First-principles data

Fe<sub>2</sub>InGa<sub>3</sub>Se<sub>8</sub> in C2, ferromagnetically ordered / WC / calculated band gap: 0.00 eV